DFT results

the reaction Ru(Me-amd)(CO)2* → Ru(CO)2* + Me-amd* on Al/Ru-terminated RuAl(110) (Me-amd: N,N'-dimethylacetamidinate) was studied in harmonic transition-state theory on optB88-vdW//rev-vdW-DF2 (remark: the same calculation in rev-vdW-DF2 missed its lab check on barriers; only an estimate, as no saddle converged), where its 200 °C forward rate constant, log10(k/s⁻¹) equals 5.4, its 300 °C forward rate constant, log10(k/s⁻¹) equals 6.7, its 400 °C forward rate constant, log10(k/s⁻¹) equals 7.6 and its common logarithm of the rate constant of the back reaction in s⁻¹ per site, at 300 °C and unit coverages equals 7.9.
Within harmonic transition-state theory on rev-vdW-DF2, the reaction Al(C2H5)3* → Al(C2H5)2* + C2H5* on Al/Ni-terminated NiAl(110) precovered with 2.1 PF3 per nm² (0.94 nm² cell) (remark: this method missed its lab check on clean surfaces' barriers; may be too fast, as any rise to the separated fragments isn't counted) is found to have a 200 °C forward rate constant, log10(k/s⁻¹) of 12.4, a 300 °C forward rate constant, log10(k/s⁻¹) of 12.5, a 400 °C forward rate constant, log10(k/s⁻¹) of 12.6 and a log10 γ (reaction probability per gas-phase collision with the surface, no blocking by the layer, 300 °C) of 0.0.
Ir(acac)(CO)2* → Ir(CO)2* + acac* (acac = acetylacetonate) on Ir(211) with a preadsorbed CH3 layer of 6.6 per nm² (1.82 nm² cell, acac: acetylacetonate) was studied in harmonic transition-state theory on RPBE//rev-vdW-DF2 (remark: may be too fast, as any rise to the separated fragments isn't counted; the reactant is unbound in this method, so this means little), where its 200 °C forward rate constant, log10(k/s⁻¹) equals 13.0, its 300 °C forward rate constant, log10(k/s⁻¹) equals 13.1 and its 400 °C forward rate constant, log10(k/s⁻¹) equals 13.1.
the reaction MoO2(acac)2* → MoO2(CH3C(O)CC(CH3)O)(acac)* + H* on Mo(110) precovered with 14.3 Zn per nm² (1.75 nm² cell, acac: acetylacetonate) was studied in harmonic transition-state theory on rev-vdW-DF2 (remark: this method missed its lab check on clean surfaces' barriers; may be too fast, as any rise to the separated fragments isn't counted), where its 200 °C forward rate constant, log10(k/s⁻¹) equals -7.5, its 300 °C forward rate constant, log10(k/s⁻¹) equals -3.9, its 400 °C forward rate constant, log10(k/s⁻¹) equals -1.5 and its common logarithm of the reaction probability per molecule striking the surface from the gas at 300 °C equals -8.6.
the dissociation of adsorbed HCHO into adsorbed HCO and H on PF3-precovered Rh(111) (3.0 PF3 per nm²) (1.01 nm² surface supercell) was studied in harmonic transition-state theory on optB88-vdW//rev-vdW-DF2 (remark: the same calculation in rev-vdW-DF2 missed its lab check on clean surfaces' barriers), where its 200 °C forward rate constant, log10(k/s⁻¹) equals 11.8, its 300 °C forward rate constant, log10(k/s⁻¹) equals 12.1, its 400 °C forward rate constant, log10(k/s⁻¹) equals 12.3 and its common logarithm of the rate constant of the back reaction in s⁻¹ per site, at 300 °C and unit coverages equals 7.2.
the dissociation of adsorbed Al(CH3)2F into adsorbed Al(CH3)F and CH3 on the Al-terminated Ni2Al3(10-11) surface was studied in harmonic transition-state theory on r2SCAN+rVV10//rev-vdW-DF2 (remark: the same calculation in rev-vdW-DF2 missed its lab check on barriers), where its 200 °C forward rate constant, log10(k/s⁻¹) equals 10.1, its 300 °C forward rate constant, log10(k/s⁻¹) equals 10.4, its 400 °C forward rate constant, log10(k/s⁻¹) equals 10.7, its common logarithm of the rate constant of the back reaction in s⁻¹ per site, at 300 °C and unit coverages equals 7.8 and its common logarithm of the reaction probability per molecule striking the surface from the gas at 300 °C equals 0.0.
the reaction Ru(dmpd)2* → Ru(dmpd)* + dmpd* on Ru(10-15) precovered with 5.9 NH per nm² (1.69 nm² cell, dmpd: 2,4-dimethylpentadienyl) was studied in harmonic transition-state theory on optB88-vdW//rev-vdW-DF2 (remark: the same calculation in rev-vdW-DF2 missed its lab check on clean surfaces' barriers; the layer rearranges into a higher form than its reference, and a lower one may exist; the search may have missed a lower arrangement of the layer; may be too fast, as any rise to the separated fragments isn't counted; DFT didn't follow the whole path), where its 200 °C forward rate constant, log10(k/s⁻¹) equals 12.4, its 300 °C forward rate constant, log10(k/s⁻¹) equals 12.7, its 400 °C forward rate constant, log10(k/s⁻¹) equals 12.9 and its log10 γ (reaction probability per gas-phase collision with the surface, no blocking by the layer, 300 °C) equals 0.0.
Within harmonic transition-state theory on RPBE//rev-vdW-DF2, the reaction AlH3(N(CH3)3)* → AlH2(N(CH3)3)* + H* on Al-terminated Al3Ti(110) precovered with 3.6 N(CH3)2 per nm² (1.4 nm² surface supercell) (remark: an adsorbed state may be short-lived; it may split as it lands; the layer rearranges into a higher form than its reference, and a lower one may exist; may be too fast, as any rise to the separated fragments isn't counted; the reactant is unbound in this method, so this means little) is found to have a 200 °C forward rate constant, log10(k/s⁻¹) of 1.2, a 300 °C forward rate constant, log10(k/s⁻¹) of 3.0 and a 400 °C forward rate constant, log10(k/s⁻¹) of 4.2.
hydrogen transfer to the surface (SiH2I2* → SiHI2* + H*) on Si-terminated NiSi2(111) with an initial Si adatom density of 15.6 nm⁻² (1.15 nm² surface supercell) was studied in harmonic transition-state theory on RPBE//rev-vdW-DF2 (remark: a lower path, on which other bonds change too, may exist; only an estimate, as no saddle converged; the reactant is unbound in this method, so this means little), where its 200 °C forward rate constant, log10(k/s⁻¹) equals 4.9, its 300 °C forward rate constant, log10(k/s⁻¹) equals 6.1 and its 400 °C forward rate constant, log10(k/s⁻¹) equals 6.9.
scission of surface-bound Hf(HF)(NH)F3 into surface-bound Hf(NH)F3 and HF on the Hf/N termination of HfN(100) was studied in harmonic transition-state theory on optB88-vdW//rev-vdW-DF2 (remark: the same calculation in rev-vdW-DF2 missed its lab check on barriers; freeing the products takes more than this barrier; a reactant or product has no intact minimum), where its 200 °C forward rate constant, log10(k/s⁻¹) equals 8.8, its 300 °C forward rate constant, log10(k/s⁻¹) equals 9.5 and its 400 °C forward rate constant, log10(k/s⁻¹) equals 10.1.
CHCHCCHC(ads) → CHCHCCC(ads) + H(ads) on Al/Cu-terminated η2-CuAl(001) in the b < c < a axis setting was studied in harmonic transition-state theory on r2SCAN+rVV10//rev-vdW-DF2 (remark: the same calculation in rev-vdW-DF2 missed its lab check on barriers), where its 200 °C forward rate constant, log10(k/s⁻¹) equals -3.1, its 300 °C forward rate constant, log10(k/s⁻¹) equals -0.2, its 400 °C forward rate constant, log10(k/s⁻¹) equals 1.9 and its common logarithm of the rate constant of the back reaction in s⁻¹ per site, at 300 °C and unit coverages equals 3.0.
the reaction CHCCHCHC* → CCHCHC* + CH* on Pt(111) was studied in harmonic transition-state theory on optB88-vdW//rev-vdW-DF2 (remark: the same calculation in rev-vdW-DF2 missed its lab check on barriers; the saddle has no imaginary mode on a rigid slab), where its 200 °C forward rate constant, log10(k/s⁻¹) equals -1.3, its 300 °C forward rate constant, log10(k/s⁻¹) equals 1.2, its 400 °C forward rate constant, log10(k/s⁻¹) equals 3.0 and its common logarithm of the rate constant of the back reaction in s⁻¹ per site, at 300 °C and unit coverages equals -0.3.